B on C's site next to a vacancy of Si in 4H-SiC (P63mc) (on the hexagonal site of Si and the quasi-cubic site of C, net spin 1 μB at charge +2 and 0 μB at charge +1, in a metastable form at charge +1) was studied in HSE06 (remark: it has rearranged away from the named sites; a lower state was found; one charge is never the lowest (negative U); the same atoms are lower as another defect; such values missed their lab check), where its PL band width W(0 K) for electron capture by the +2 state equals 0.38 eV and its full width at half maximum of the emission band at 0 K for hole capture at charge +1 equals 0.32 eV.